Computed values

DFT (PBE) gives B3AlN2P2 in P3m1 a V/N of 10.3 Å³ per atom.